DFT results

DFT (r2SCAN) predicts that the titanium vanadium tin nitride Ti3VSn2N2 in P3m1 has a volume of 14.2 Å³/atom.